DFT results

| crystal | space group | system | functional | calculated band gap [eV] | experimental value |
|---|---|---|---|---|---|
| Eu-Pd-Tl compound EuPdTl$_{2}$ | Cmcm | - | r2SCAN meta-GGA | 0.00 | - |
| Ge$_{7}$Te$_{2}$I$_{10}$ | P$\bar{3}$m1 | - | HSE06 hybrid DFT | 0.74 | - |
| MnRhAs (manganese rhodium arsenide) | Pnma | - | r2SCAN meta-GGA | 0.00 | - |
| Cs$_{2}$Cd$_{7}$Te$_{8}$ (cesium cadmium telluride) | C222 | - | HSE06 hybrid DFT | 1.34 | - |
| NaGdTiGeO$_{6}$ | Pc | - | r²SCANh | 4.43 | - |
| CaFe$_{2}$PtO$_{6}$ (calcium iron platinum oxide) | R3 | - | r2SCAN meta-GGA | 1.14 | - |
| wulfenite (lead molybdenum oxide) | - | - | HSE06+D3 | 3.77 | - |
| tungsten(V) oxytrichloride (WOCl$_{3}$) | P$\bar{4}$2$_{1}$m | - | r2SCAN meta-GGA | 0.78 | - |
| MgMn$_{3}$As$_{2}$ (magnesium manganese arsenide) | P$\bar{6}$2m | - | r2SCAN meta-GGA | 0.00 | - |
| K-Au-Hg-Pb compound K$_{3}$AuHg$_{2}$Pb$_{2}$ | C2/m | - | HSE06 hybrid DFT | 0.14 | - |
| rocksalt gallium mononitride | - | - | r²SCANh | 1.95 | GaN (P63mc): band gap = 3.39 eV (bulk) |
| BaSi2O5 | Pnma | - | DD-r²SCANH with spin-orbit coupling | 8.77 | - |
| Ba$_{2}$Fe$_{5}$O$_{8}$(BO$_{3}$) | P3 | - | HSE06 hybrid DFT | 3.00 | - |
| mercury(I) tungstate (Hg$_{2}$WO$_{4}$) | P2/c | - | HSE06 hybrid DFT | 2.79 | - |
| Co$_{5}$H (cobalt hydride) | C222$_{1}$ | - | r2SCAN meta-GGA | 0.00 | - |
| Cs$_{2}$Sn$_{2}$O$_{3}$ (cesium tin oxide) | R$\bar{3}$m | start: HSE06 | GW (G₀W₀@HSE06) | 2.54 | - |